First-principles data

fluorinated (-111) facet of m-HfO2 carrying 18.3 F per square nanometre, reaction Hf* + 4 F* + Si(CH3)3(OCH3)(g) → Hf vacancy + HfF3(OCH3)(g) + SiF(CH3)3(g) at a top Hf atom (originally bonded to 6 F; already out on the surface, 6.3 Å from its lattice site), with surface reconstruction, 1.31 nm² surface cell | HSE06-D3(BJ)//r²SCAN+rVV10 (remark: r2SCAN+rVV10 missed its lab check on which materials etch; the surface has many rebuilt forms, and lower ones may exist; the surface is metastable, as it has a lower form) | overall reaction energy per removed atom 2.27 eV